Task: estimate the ωB97M-V//ωB97X-D3(BJ) result for gaseous PtO(OH) (name: hydroxooxoplatinum) (remark: spin-contaminated).
Answer: platinum 6s content of the orbital vacated by vertical electron removal 42 %, platinum 5d content of the orbital vacated by vertical electron removal 38 %, oxygen 2p content of the orbital vacated by vertical electron removal 18 % and RMS radius of the orbital vacated by vertical ionization 1.4 Å